DFT results

| Formula | Space group | System | Functional | Remark | Substitution energy [eV] |
|---|---|---|---|---|---|
| B20 CoSi | - | point defect Cd(Si), 1 in every 16 substituted | GAM | doubtful | 5.17 |
| rhombohedral Te4O9 | R-3 | point defect Zr(Te) (6-fold site), 1 in every 8 substituted | HSE06 | doubtful: it includes the strain energy of another functional's geometry | -3.94 |
| tetragonal TiAuAl | I4mm | point defect In(Al), 1 in every 9 substituted | PET-OMAD-S (machine-learned potential) | - | 0.77 |
| hexagonal Zr3O | P6322 | point defect Ni(Zr), 1 in every 18 substituted | PBEsol | - | 1.43 |
| tetradymite-type Sb2SeTe2 | - | point defect S(Se), 1 in every 13 substituted | LDA | doubtful: it includes the strain energy of another functional's geometry | -0.11 |
| D022 TaAl3 | - | point defect Sb(Ta), 1 in every 9 substituted | PET-OMat-S (machine-learned potential) | - | 3.78 |
| Mo3Se4 | R-3 | N substituting for Se (3-fold site), 1 in 16 | PBEsol | - | 1.38 |
| InNiSn | F-43m | Cu substituting for Ni, 1 in 8 | r2SCAN | - | 0.54 |
| orthorhombic Sr2CuO3 | Immm | point defect Ga(Cu), 1 in every 5 substituted | PET-OMAD-S (machine-learned potential) | - | -1.33 |
| hexagonal HfZr2B6 | P6/mmm | point defect Ti(Zr), 1 in every 12 substituted | PBEsol | - | 0.23 |
| orthorhombic LaPd2SbP | Cmme | point defect Ag(Pd) (5-fold site), 1 in every 12 substituted | HSE06 | - | 1.78 |
| AlB2-type YB2 | P6/mmm | Cl substituting for B, 1 in 16 | r2SCAN | doubtful | 0.82 |
| cubic RuCuAl2 | Fm-3m | point defect Cd(Al), 1 in every 16 substituted | HSE06 | - | 1.74 |
| B2 NiAl | Pm-3m | Ru substituting for Ni, 1 in 16 | HSE06 | doubtful: it includes the strain energy of another functional's geometry | -0.37 |
| NbPdSi | Pnma | Co substituting for Pd, 1 in 8 | PBEsol | - | 0.06 |
| Ga4Al3N3P4 | Cm | S substituting for N (next to 4 Al), 1 in 9 | PBEsol | - | -0.23 |
| D022 TiAl3 | - | point defect W(Ti), 1 in every 9 substituted | PET-OMat-S (machine-learned potential) | - | 0.77 |
| βII-Li2FeSiO4 | - | point defect Sb(Fe), 1 in every 4 substituted | HSE06 | doubtful: it includes the strain energy of another functional's geometry | 5.33 |
| SrCa3Cu4 | P3m1 | Ag substituting for Cu (site 2 of 4), 1 in 16 | HSE06 | doubtful: it includes the strain energy of another functional's geometry | -0.09 |
| cubic Mn2CoAl | F-43m | point defect Au(Co), 1 in every 8 substituted | r2SCAN+rVV10 | - | -0.17 |
| Zr4ZnInC2 | P-6m2 | Cd substituting for Zn, 1 in 4 | r2SCAN+SOC | - | -0.10 |
| BaSrTiSe4 | P21/m | Zr substituting for Ti, 1 in 4 | r2SCAN | - | -0.20 |
| cubic LiPd2 | Fd-3m | point defect Au(Li), 1 in every 8 substituted | LAK | doubtful: it includes the strain energy of another functional's geometry | 0.83 |
| orthorhombic Zn3Se2Te | Imm2 | point defect Sb(Se), 1 in every 10 substituted | PET-OMAD-S (machine-learned potential) | - | 2.01 |